DFT results

Task: estimate the r2SCAN+rVV10 result for NaBrCl$_{3}$ (space group P1).
Answer: energy above the hull (EAH) 71 meV atom⁻¹, cohesive energy E$_{c}$ 2.19 eV/atom and mass per unit volume 2.53 g/cc